Formula; Symmetry; Case; Theory; Remark; Result
GaAl7N8; Cm; cobalt interstitial (Co_i), an ordered alloy; DD-RSH-CAM; "a lower state may be missing; a further charge may be stable; this method missed its lab check"; most positive thermodynamically stable charge state 2 e
N/Ti-terminated TiN(100) with adsorbed Ti(HCl)NCl3; -; -; optB88-vdW//rev-vdW-DF2; "the same calculation in rev-vdW-DF2 missed its lab check; some starts fell apart, so it may be short-lived"; ΔE_form (ref. Ti(s), HCl(g), NH3(g), H2(g)) -7.48 eV
atomic Cl adsorbed on bare C54-TiSi2(001); -; coverage 0.64 per nm²; r2SCAN+rVV10; "the clean slab may have lower forms; the thin slab distorts; the surface is metastable, as it has a lower form; a bond of the surface opens"; "adsorption-induced deformation energy of the surface 0.52 eV; E_int between the deformed adsorbate and surface -4.74 eV; E_c^nl contribution to E_ads -0.12 eV; change in zero-point energy upon adsorption 0.03 eV; highest harmonic ν̃ of the adsorbate 292 1/cm"
the reactant complex of the gas-phase ligand exchange Rh(cod)Cp + AlCl3 → Rh(cod)Cl + AlCpCl2; -; "singlet; cod: 1,5-cyclooctadiene"; ωB97X-D3(BJ); -; "ΔS with respect to the free reactants at 298 K and 1 bar -177.0 J/(mol K); total Hirshfeld charge of the reactant 1 fragment 0.38 e"